Computed values

The band of the Si-O stretch of O bonded to two Al and Si (mixed with the skeletal bend at Si bonded to two C, N and O; one mode per cell) at the reacting site after the step O-H* + SiMe2(NMe2)2 → O-SiMe2(NMe2)* + HNMe2 on hydroxylated α-Al₂O₃(0001) slab bearing 15.3 bridging OH per square nanometer of surface (1.4 nm² cell) was studied in PBEsol (remark: such values missed their lab check in r2SCAN+rVV10; the product may have lower forms), where its harmonic wavenumber equals 896 cm-1.
The reaction Hf(NO3)4 → HfN4O12* (with its ring open) at a full inhibitor layer of (dimethylamino)trimethylsilane (bound by SiMe3(NMe2) → SiC5H14N* + ½ H2; 1.9 per nm²) on bare Ru(0001) (1.57 nm² cell, gas at 10 Pa) was studied in transition-state theory on r2SCAN+rVV10 (remark: not checked against measurements; from a constrained structure, not a true saddle; other bonds change too; the adsorbed precursor is ionized, so this holds only at about one per cell; the inhibitors move aside, over an unknown barrier; the rate leaves out the wait in a deeper state, so may be far too fast; the top may be a constrained point on the way into the layer; with estimated vibrations), where its log10 of the net rate per site in s⁻¹, ignoring competing reactions (150 °C) equals 4.1, its log10 of the net rate per site in s⁻¹, ignoring competing reactions (250 °C) equals 4.0 and its log10 of the net rate per site in s⁻¹, ignoring competing reactions (350 °C) equals 4.0.
the self-trapped-hole peroxide state (q = +2) in low-density amorphous InGaZnO₄ (ρ = 4.75 g/cm³) (mean over sites at the top of the valence band) was studied in r2SCAN (remark: a learned potential made the glass; not checked against measurements, and a related check on crystals missed), where its transition level below conduction band (+2/0) equals 1.74 eV and its transition level above valence band (+2/0) equals -0.25 eV.
Within r2SCAN, the C11b MoSi2(110) / about 10 Å of melt-quenched TaN / C11b MoSi2(110) junction (mean of 3 small samples, listed from the bottom up, close-packed rows parallel) (remark: this method missed its lab check; a learned potential made the glass) is found to have a rigid work of separation (at the weakest rigid cut) of 3.87 J/m² and a relaxed work of separation (at the weakest rigid cut) of 2.88 J/m².